Computed values

Crystal & Space group & Theory & Result \\
\hline
SrRh2Ge & Cmcm, #63 & r²SCAN & position of the reflectivity dip 470 nm; reflectance at the dip 43 % \\
Cr2RuRh & Pmmn, #59 & r²SCAN & largest spin magnetic moment in an atom-centered sphere 2.59 μB; stabilization energy of the best altermagnetic state over the best competing magnetic state -176 meV per magnetic atom \\
BaPdV2O8 & P-3, #147 & r²SCAN & G 33.4 GPa; Young's modulus 80.0 GPa; Poisson coefficient 0.20; density ρ 4.62 g/cm^3; modulus of hydrostatic compression 43.4 GPa; universal anisotropy index (5G_V/GR + KV/KR − 6) 0.60 \\
CaNi3Ge2 & P6/mmm, #191 & r²SCAN & unscreened Drude ħω_p 4.98 eV; unscreened plasma energy (minimum over polarisation directions) 3.79 eV; lowest plasmon energy 16.36 eV; negative of the ratio of the real to the imaginary part of the permittivity at 633 nm 0.40; solar absorptance of an opaque sample 42 %; T_vis of a 10 nm film 38 % \\
BaZn2F6 & C2/m, #12 & r²SCAN & C44 22.7 GPa; C55 32.0 GPa; C66 11.1 GPa; C15 11.4 GPa; C25 15.2 GPa; C35 -9.2 GPa \\
SrRhGa11 & C2/m, #12 & r²SCAN & dNN(Ga–Ga) 2.58 Å; minimum rhodium–gallium bond distance d_min 2.58 Å; minimum strontium–gallium bond distance d_min 3.32 Å \\
PtRh3Te8 & C2/m, #12 & r2SCAN+rVV10 & ΔHf -0.45 eV atom⁻¹ \\
NiTeSe2 & P2_1, #4 & r2SCAN+rVV10 & average Bader volume of Ni 13.9 Å^3; average Bader volume of Te 26.3 Å^3; average Bader volume of Se 26.4 Å^3 \\
ScPd2Zn & Fm-3m, #225 & r²SCAN & minimum palladium–zinc bond distance d_min 2.74 Å; minimum scandium–palladium bond distance d_min 2.74 Å \\
Sc2ZrNbN4 & P2/m, #10 & r²SCAN & C44 181 GPa; C55 184 GPa; C66 170 GPa; C15 -25.3 GPa; C25 27.7 GPa; C35 -0.2 GPa \\
HfTaMnRu & P4mm, #99 & r²SCAN & DOS at the Fermi level 0.19 per eV per atom \\
Na2SnTeS4 & I-4 & HSE & calculated lowest direct bandgap 2.66 eV; calculated energy gap including spin-orbit interaction 2.60 eV; calculated smallest direct gap including spin–orbit coupling (SOC) 2.65 eV \\